First-principles data

According to DFT (PBEsol), ordered NiGe0.5Si0.5 (Pmc21, No. 26) (+1.6% strain applied along the [100] axis) has an E(ε) − E(0) of 0.922 meV/atom and a uniaxial normal stress (compression negative) of 1.412 GPa.